First-principles data

rock salt PbSe in Fm3̄m; PBEsol0; calculated smallest valence-to-conduction band gap at the same k-point: 1.284 eV; vs experiment: smallest direct gap 0.29 eV (rocksalt, 300 K)
TiO₂ in P4₂/nmc, on the lattice of HfO2; r²SCANh; calculated smallest valence-to-conduction band gap at the same k-point: 3.356 eV; vs experiment: unstrained TiO2 (anatase, I41/amd): smallest direct gap 3.5 eV